Simulation summary

Compound  Symmetry  Method  Remark  Excess enthalpy over a mechanical mixture of Fmm2 AgRh₃Pt₅ and Fmm2 AgRh₃Ni₅ [meV atom⁻¹]
AgRh₃Ni₄Pt  Cm  r²SCAN+rVV10  doubtful: it includes the strain energy of another functional's geometry  -17.19
AgRh₃NiPt₄  Fmm2  r²SCAN+rVV10  doubtful: it includes the strain energy of another functional's geometry  -27.94